Simulation summary

## BaSrF4 in I41/amd
r2SCAN meta-GGA results
mean phonon frequency (Ba): 114 cm-1
mean phonon frequency (Sr): 140 cm-1
mean phonon frequency (F): 232 cm-1

## In2TeSe2 in I41md, #109
r2SCAN+rVV10 results
rms displacement at 298 K (In, c): 0.149 Å
rms displacement at 298 K (In, perpendicular to c): 0.152 Å
rms displacement at 298 K (Te, c): 0.158 Å
rms displacement at 298 K (Te, perpendicular to c): 0.211 Å
rms displacement at 298 K (Se, c): 0.145 Å
rms displacement at 298 K (Se, perpendicular to c): 0.148 Å

## CsTmSiS4 in P212121, #19, at 300 K
r2SCAN+rVV10 results
lattice thermal conductivity (a): 1.0 W/(m K)
lattice thermal conductivity (b): 1.5 W/(m K)
lattice thermal conductivity (c): 0.49 W/(m K)

## La2GeI2 in P-3m1
r2SCAN + SOC results
remark: The undoped crystal's own electrons and holes change the coefficient by 10 μV/K or more up to 10¹⁹ per cm³ at 600 K and up to 10²⁰ at 900 K, and the second set's often at heavier doping and lower temperature too. Those values, of which some even have their sign reversed, hang on the gap, and on giving electrons and holes the same relaxation time. r2SCAN usually makes a gap too narrow. HSE06 gives these bands a gap of 0.55 eV
undoped conductivity over relaxation time (300 K): 0.00036 ×10¹⁸ per Ω m s
undoped conductivity over relaxation time (600 K): 0.15 ×10¹⁸ per Ω m s
undoped conductivity over relaxation time (900 K): 1.3 ×10¹⁸ per Ω m s